Task: estimate the optB88-vdW result for CuO<sub>2</sub>Sc in No. 113.
Answer: ΔE<sub>f</sub> -2.42 eV/atom

Q: What does vdW-DF2 give for As<sub>2</sub>BaHfO<sub>8</sub> in No. 12?
A: The ΔE<sub>f</sub> is -2.43 eV/atom.

Task: estimate the MS-PBEl result for Cd2SeTe in P4/nmm.
Answer: ΔE<sub>f</sub> -0.33 eV/atom

Task: estimate the PET-OMat-S (machine-learned potential) result for CuIn<sub>4</sub>Pd in No. 97.
Answer: ΔE<sub>f</sub> -0.19 eV/atom

Q: What does RPA@r2SCAN give for Ti2Se in P63/mmc?
A: The ΔE<sub>f</sub> is -0.82 eV/atom.

Q: What does DFT (PBEsol) give for ordered SrSe<sub>2.5</sub>S<sub>0.5</sub> in No. 1?
A: The ΔE<sub>f</sub> is -0.98 eV/atom.

Q: What does hybrid DFT (HSE06) give for CaPbSe<sub>2</sub> in No. 166?
A: The ΔE<sub>f</sub> is -1.39 eV/atom.

Task: estimate the PET-MAD-S 1.6 (machine-learned potential) result for SrMgAu2In2 in P-3m1.
Answer: ΔE<sub>f</sub> -0.60 eV/atom